Simulation summary

When NbIr$_{3}$ in P6$_{3}$/mmc, hexagonal (cell parameters taken from WIr$_{3}$) is calculated with HSE06 (remark: doubtful), the density of electronic states g(E) within roughly 0.2 eV on either side of the Fermi level is 0.261 states/eV per atom.

When MnFe$_{2}$Al$_{3}$ in P4/mmm, tetragonal (at 12 GPa) is calculated with WC, the net magnetization is 0.5 μB per atom.

We ran rigid-ion Morse (force field) on MnO (manganese(II) oxide) in R3m, rhombohedral (cell parameters taken from CoO) and found that its maximum zone-centre phonon frequency ω$_{max}$ of the modelled cell is 657.7 cm^-1.

We ran PBEsol on Ca$_{3}$MgN in Pm$\bar{3}$m, cubic and found that its resistivity ρ at 300 K is 21 micro-ohm cm.

We ran PBEsol on A15 Nb$_{3}$Rh and found that its bulk modulus K is 220 GPa.

When LaPtZn$_{2}$ in R3m, rhombohedral is calculated with HSE12s, the density of electronic states g(E) within roughly 0.2 eV on either side of the Fermi level is 0.553 states/eV per atom and the average v$_{F}$ is 4.793 10⁵ m/s.

When AuCu$_{6}$Ge in P$\bar{6}$m2, hexagonal is calculated with r²SCAN+rVV10, the formation energy per atom is 0.0 eV/atom.

We ran LDA on Ti2Ru3PtAl2 in P4/mmm and found that its density of electronic states g(E) within roughly 0.2 eV on either side of the Fermi level is 0.274 states/eV per atom.

When In5PAs3Sb in R3m is calculated with PBEsol, the formation energy per atom is -0.1 eV/atom.

When RhCu$_{2}$Ag$_{2}$ in C2/m, monoclinic is calculated with AM05, the density of electronic states g(E) within roughly 0.4 eV on either side of the Fermi level is 0.645 states/eV per atom and the ΔH$_{mix}$ relative to RhCu$_{4}$ (I4/m) and RhAg$_{4}$ (I4/m) is 69.32 meV atom⁻¹.

We ran PBEsol on Hg$_{5}$SSe$_{4}$ in I$\bar{4}$m2, tetragonal and found that its formation energy per atom is -0.2 eV/atom.

We ran DD-r²SCANH on Ba3CaTa2O9 in P-3m1 and found that its computed bandgap is 5.8 eV.

We ran PBEsol on ordered GeS0.25Se0.25Te0.5 in #160 (remark: doubtful: it relaxed to a cell whose proportions differ from the given one's by over 8%) and found that its formation energy per atom is -0.2 eV/atom.

When α-quartz germanium dioxide in P3$_{1}$21, trigonal ((0001) plane strained biaxially by +1.5%) is calculated with r2SCAN, the strain perpendicular to the (0001) plane is -0.691 %.

When GeTiO$_{3}$ in R$\bar{3}$, rhombohedral is calculated with HSE06 (remark: doubtful: it relaxed to a cell whose proportions differ from the given one's by over 8%), the computed bandgap is 2.4 eV.

When Pt$_{2}$Cl$_{5}$F$_{3}$ in Cm, monoclinic is calculated with MACE-MPA-0 (machine-learned potential) (remark: without LO-TO splitting), the maximum zone-center phonon frequency (no LO-TO splitting) is 578 cm^-1.

We ran HSE12 on YSc2InN in P4/mmm (+1.5% uniaxial strain along [110], other dimensions held) and found that its computed bandgap is 0.0 eV.

When CaSbO$_{2}$Cl in P2$_{1}$/m, monoclinic is calculated with r2SCAN, the density is 3.985 g/cm^3, the average nearest-neighbor distance ⟨d$_{NN}$⟩ is 2.221 angstrom, the unit cell dimension a is 6.452 angstrom, the b is 4.021 angstrom, the unit-cell parameter c is 7.620 angstrom and the cell angle beta (conventional cell) is 104.9 degrees.

We ran HSE06 on PtBiS in P2$_{1}$3, cubic and found that its computed bandgap is 0.0 eV.

We ran rSCAN on VMo in Pm$\bar{3}$m, cubic and found that its V/N is 14 Å3/atom.

We ran HSE06 on Li$_{2}$CaSiSe$_{4}$ in I$\bar{4}$, tetragonal and found that its computed smallest valence-to-conduction band gap at the same k-point is 3.674 eV.

We ran HSE06 on TiTa in Imma, orthorhombic and found that its density of electronic states g(E) within roughly 0.2 eV on either side of the Fermi level is 1.339 states/eV per atom and its average v$_{F}$ is 3.485 10⁵ m/s.

We ran r²SCAN+rVV10 on TlCdFBr$_{2}$ in P2$_{1}$/m, monoclinic (remark: without LO-TO splitting) and found that its maximum zone-center phonon frequency (no LO-TO splitting) is 334 cm^-1.

When Li$_{3}$Tl$_{2}$Br$_{5}$ in C2/m, monoclinic (+1% biaxial strain parallel to (001), zero out-of-plane strain) is calculated with HSE06, the computed smallest valence-to-conduction band gap at the same k-point is 4.300 eV.

When BSiPN$_{4}$ in R3, rhombohedral is calculated with PET-OMat-S (machine-learned potential), the frequency of the lowest Γ-point optical mode (negative values denote imaginary frequencies) is 213.8 cm^-1.

When Sc3Pd2Ni in P4/mmm is calculated with LDA, the V/N is 16 Å3/atom.

We ran PBEsol on Zr$_{3}$InN in Pm$\bar{3}$m, cubic and found that its G$_{H}$ is 8.41 GPa, its Young's modulus (Voigt–Reuss–Hill average) is 24.76 GPa, its C$_{11}$ is 152.8 GPa, its C$_{12}$ is 149.7 GPa, its C$_{44}$ is 21.07 GPa and its Poisson's ratio (Voigt–Reuss–Hill average) is 0.473.

When MoP (molybdenum phosphide) in P$\bar{6}$m2, hexagonal (+0.8% strain applied along the [1$\bar{1}$00] axis) is calculated with r2SCAN, the density of electronic states g(E) within roughly 0.2 eV on either side of the Fermi level is 0.384 states/eV per atom, the average v$_{F}$ is 6.259 10⁵ m/s, the strain energy per atom is 0.853 meV atom⁻¹ and the longitudinal stress in uniaxial tension (+) or compression (−) is 2.349 GPa.

We ran r²SCANh+SOC on LaAu$_{5}$F$_{8}$ in I$\bar{4}$m2, tetragonal and found that its computed bandgap is 1.6 eV.

When Pd$_{3}$Pt$_{2}$AuIn$_{6}$ in Immm, orthorhombic is calculated with PBEsol, the density of electronic states g(E) within roughly 0.4 eV on either side of the Fermi level is 0.325 states/eV per atom and the maximum zone-centre phonon frequency ω$_{max}$ of the modelled cell is 165.8 cm^-1.

We ran LDA on PbCdSn$_{2}$Se$_{4}$ in Pmmm, orthorhombic and found that its V/N is 25 Å3/atom.

When BaTiN2 (barium titanium nitride) in P4/nmm is calculated with PBEsol, the bulk modulus K is 114 GPa.